{"compound": "a 6-atom Bi cluster on W(110), with half a layer of O in threefold hollows (2×1)", "system": "lowest flat-lying form", "method": "r²SCAN+rVV10", "remark": "the flat form isn't level", "minimum Bi–Bi distance within the cluster [angstrom]": 3.00, "min. distance to a surface oxygen atom [angstrom]": 2.63, "Σq_Bader over the cluster atoms [e]": 0.50, "net spin magnetization of the cluster by Hirshfeld partitioning [μ_B]": 0.0, "adhesion energy from a single-point free-cluster reference at the supported geometry (positive if bound) [eV]": 9.78}
{"compound": "polar o-phase (Pca21) ZrO2 (100) film with 6 layers of metal ions and vacuum on both sides", "system": "polarization axis c, 1×2 in-plane supercell, no surface passivation, 2 Zr replaced by Dy plus 1 O vacancy per 51 Å², substitution in the cation layer nearest the surface", "method": "r²SCAN+rVV10", "remark": "not checked against measurements; the doped film is only metastable", "solution energy per dysprosium atom from bixbyite Dy2O3, releasing monoclinic ZrO2 [eV per Dy]": 0.216, "ΔE_vac(doped) − ΔE_vac(undoped) with ΔE_vac taken as dopant-side face minus far face [eV]": -1.04}
{"compound": "reaction of the HF2⁻ anion with Si(GeH3)(OH)2–GeH3 (model compound for SiGe) that cleaves the Si–Ge linkage in water", "system": "explicit solvation by 4 further H2O, 1 mol dm⁻³ etchant, by an associative mechanism", "method": "PBE0-D3(BJ)/SMD//B3LYP-D4", "remark": "this method missed its lab check; the change with temperature is unreliable; ωB97M-V's barriers for Ge and SiGe are far above those from measured etch rates", "log10 of the per-bond transition state theory rate in s⁻¹ at 80 °C in 1 M etchant": 4.3}
{"compound": "BP", "space_group": "F-43m", "system": "cleavage on the (100) plane, interplanar spacing 1.13 Å at the cut, asymmetric P/B terminations, 3.21 × 6.41 Å reconstruction cell", "method": "HSE06 on r²SCAN geometries", "remark": "not checked against measurements; may depend on the slab's thickness", "relaxed W_sep (two-surface total, lowest-energy r2SCAN geometry found) [J/m2]": 4.99}
{"compound": "amorphous InGaO_x (In/Ga = 1/1)", "system": "O atom (bonded to 2 In and 1 Ga at 1.80 to 2.21 Å), pristine, quenched model 8", "method": "LAK on r²SCAN geometries", "remark": "such values missed their lab check; a learned potential made the glass; the sign means little, as η is near 1", "NQCC C_Q for ¹⁷O [MHz]": 4.11}
{"compound": "baddeleyite (ZrO2)", "system": "(La_Zr + C_O) complex, 0 charge state, spin-1/2, at the O site with 4 Zr neighbors at an average distance of 2.21 Å, near-C1 symmetry", "method": "HSE", "sum of C atomic spin populations [electrons]": 0.59, "sum of La atomic spin populations [electrons]": 0.03, "sum of O atomic spin populations [electrons]": 0.30, "sum of Zr atomic spin populations [electrons]": 0.09}
{"compound": "clean c-TaN(100) with a distorted structure", "system": "C atom (bonded to O and W, and to 2 Ta of the surface; one of 2 alike) of intact adsorbed W(CO)6, surface coverage 0.65 nm⁻²", "method": "r²SCAN ΔSCF on r²SCAN+rVV10 geometries", "remark": "its lab check passed, but had no case like this; the thin slab distorts; the surface is metastable, as it has a lower form; a lower magnetic state wasn't used; the slab is probably too thin, so it may be 0.4 eV off", "C 1s core-level binding energy relative to E_F (calibrated against one experimental peak) [eV]": 284.45}
{"compound": "polar orthorhombic HfO2 (space group Pca2_1) with 6.25% of the cations replaced by Sc and 6.25% by V", "system": "cell relaxed to zero stress, single Hf28Sc2V2O64 SQS, all units switched together via the tetragonal structure", "method": "HSE06 on r²SCAN+rVV10 geometries", "remark": "not checked against measurements; the tetragonal structure is distorted", "polarization switching barrier [meV per formula unit]": 24.0}